Mg5Rh2Ag in Pbam by r2SCAN -> formation energy -0.30 eV/atom
Ga3 Rh1 Y1 in Pm-3m by r2SCAN -> formation energy -0.76 eV/atom
CrMo2Te6 in C2/m by r²SCAN+rVV10 -> electric field gradient V_zz at Cr -2.72 ×10²¹ V/m², Cr quadrupolar asymmetry parameter η_Q 0.06, Cr quadrupolar coupling constant C_Q (absolute value) 9.86 MHz, highest pure quadrupole resonance frequency of chromium 4.93 MHz, electric field gradient V_zz at Mo -8.47 ×10²¹ V/m², Mo quadrupolar asymmetry parameter η_Q 0.54
CaLuAgS3 in C2/m by r2SCAN -> electric field gradient V_zz at Ag -7.24 ×10²¹ V/m², Ag quadrupolar asymmetry parameter η_Q 0.03, electric field gradient V_zz at Ca 1.31 ×10²¹ V/m², Ca quadrupolar asymmetry parameter η_Q 0.30, Ca quadrupolar coupling constant C_Q (absolute value) 1.30 MHz, highest pure quadrupole resonance frequency of calcium 0.275 MHz
SrZn2InSn in I4mm by r2SCAN -> abs. cross section per particle volume (small sphere in water, 400–700 nm) 12 μm²/μm³, abs. cross section per particle volume (small sphere in water, 700–1350 nm) 6.3 μm²/μm³
Ba2 Cu1 Ir1 in Amm2 by r2SCAN -> abs. cross section per particle volume (small sphere in water, 400–700 nm) 16 μm²/μm³, abs. cross section per particle volume (small sphere in water, 700–1350 nm) 6.8 μm²/μm³
Bi1 Cu2 F8 in I222 by r²SCAN+U -> density of states at the Fermi energy including spin-orbit interaction 0.11 per eV per atom
Ru2 Sc3 Zn1 in P4/mmm by r2SCAN -> L* 73, CIELAB a* 0.00, b* value 2, C* 2
C8H7NO4 in P2_1/c by r²SCAN+rVV10 -> formation energy -0.26 eV/atom
ordered Cs1.5K0.5O3 in R-3c by r2SCAN -> bulk resistivity times mean free path along the axis where the product is largest 151 ×10⁻¹⁶ Ω m², transport spin polarization -100 %
Mn3 Mo1 V4 in P4/mmm by r2SCAN -> V 3d orbital occupancy per atom 3.9, occupied V 3d band center relative to the Fermi level -1.88 eV, Mo 4d orbital occupancy per atom 5.4, occupied Mo 4d band center relative to the Fermi level -2.42 eV, Mn 3d orbital occupancy per atom 5.8, occupied Mn 3d band center relative to the Fermi level -2.45 eV
La5 Se4 Sn1 in I4/m by r²SCAN+rVV10 -> stiffness coefficient c11 150 GPa, stiffness coefficient c12 37.3 GPa, stiffness coefficient c13 17.7 GPa, stiffness coefficient c33 167 GPa, stiffness coefficient c44 21.0 GPa, stiffness coefficient c66 40.3 GPa
Rb1 S5 Tl1 in Cm by r²SCAN+rVV10 -> electron effective mass m* along a direction tilted 8° from the reciprocal axis a* 0.50 m₀, m_e* at 8° from c 2.2 m₀, m_e* along b 5.0 m₀
Co1 F6 Li1 Na2 in I4/m by r²SCAN + SOC -> spin-splitting energy ΔE (VB) 0.00 meV, valence-band spin-splitting constant 0.00 eV Å, conduction band spin-splitting energy 0.00 meV, spin-splitting coefficient α for conduction electrons 0.00 eV Å
Li2IBr in P3m1 by r²SCAN+rVV10 -> convex hull distance ΔE_hull 19 meV atom⁻¹, cohesive energy 3.08 eV/atom, volumetric mass density 3.25 g/cm³, DFT+SOC formation energy -1.522 eV/atom
Ba2Pd2Ga in R-3m by r²SCAN+rVV10 -> average net Bader charge per Ba atom 0.78 e, average net Bader charge per Pd atom -0.88 e, average net Bader charge per Ga atom 0.18 e